Simulation summary

Crystal	Space group	Case	Method	Remark	E_surf [J/m²]
(1 1 2)-oriented PbSm2ZrO7 surface	P-4m2	-	r2SCAN	-	1.17
(0 1 0)-oriented OsIr2 surface	Cmcm	-	r²SCAN+rVV10	-	3.35
(1 0 5)-oriented PdAg2 surface	I4/mmm	-	r²SCAN+rVV10	-	1.49
(10-10)-oriented Nb3W2Si3C surface	P63/mcm	-	r2SCAN	-	2.33
(1 0 2)-oriented NiPd3 surface	P4/nmm	-	r2SCAN	-	1.75
(1 5 0)-oriented Ba6Ti3Te2O18 surface	Imm2	-	r2SCAN	perhaps lowered by a distortion	0.90
(1 1 1)-oriented K3Ge13Si4 surface	Fd-3m	-	r2SCAN	-	0.37
Zr3Pb2C2	P-3m1	(0001) surface	r2SCAN	-	0.28
(1 1 4)-oriented Pt2NiAl surface	I4/mmm	-	r²SCAN+rVV10	-	2.36
(1 3 1)-oriented Nb2Fe2CoSi surface	Cmcm	-	r2SCAN	-	2.68
(1 0 0)-oriented LaInSeS2 surface	Pnma	-	r²SCAN+rVV10	-	0.71
(0 0 1)-oriented Er2RhSi3 surface	Fddd	-	r²SCAN+rVV10	-	1.97